Task: estimate the DFT (PBEsol) result for a neutral Ga interstitial in InGaPAs (P1) (24-atom cell).
Answer: largest shift of a host atom 0.179 Å

Task: estimate the DFT (PBEsol) result for a neutral Sn interstitial in Ge3Sn (P-4m2) (32-atom cell) (remark: doubtful: a label or description may not fit the structure that was computed).
Answer: largest shift of a host atom 2.534 Å

Task: estimate the DFT (PBE) result for a neutral native O interstitial (Oᵢ) in stishovite (silica) (P4₂/mnm, #136) (-3.6% biaxial strain in the (001) plane, 24-atom supercell).
Answer: largest shift of a host atom 0.679 Å

Q: What does DFT (PBEsol) give for neutral H in an interstitial position (Hᵢ) in silicon (Si) (Cmcm, #63) (+1% biaxial strain in the (11-20) plane, 32-atom supercell)?
A: The largest shift of a host atom is 0.445 Å.

Q: What does DFT (PBEsol) give for a neutral Al vacancy (3-fold site) in Ga2Al2N3As (Pm) (32-atom cell)?
A: The largest shift of a host atom is 0.748 Å.

Q: What does DFT (PBEsol) give for a neutral native B interstitial (Bᵢ) in CrB-type tantalum monoboride (28-atom supercell)?
A: The largest shift of a host atom is 0.497 Å.

Task: estimate the DFT (PBE) result for a neutral Si vacancy defect (Vac(Si)) (site 2 of 2) in C₃Ge₃Si₂ (P3m1, #156) (32-atom supercell).
Answer: largest shift of a host atom 0.436 Å

Task: estimate the DFT (PBE) result for a neutral Li interstitial in In2GaAlO6 (R3) (40-atom cell).
Answer: largest shift of a host atom 0.355 Å

Q: What does DFT (PBE) give for neutral F in an interstitial position (Fᵢ) in CdCl₈Li₄Na₂ (I4/mmm, #139) (30-atom supercell)?
A: The largest shift of a host atom is 0.761 Å.

Task: estimate the DFT (PBE) result for a neutral native P interstitial (Pᵢ) in AlInP₂ (P-4m2, #115) (32-atom supercell).
Answer: largest shift of a host atom 1.018 Å

Task: estimate the DFT (PBE) result for a neutral Se interstitial in In2TeSe (P4/mmm) (32-atom cell).
Answer: largest shift of a host atom 0.586 Å

Task: estimate the DFT (PBE) result for a neutral native S interstitial (Sᵢ) in Rb₄S₄V (P-43m, #215) (36-atom supercell).
Answer: largest shift of a host atom 1.143 Å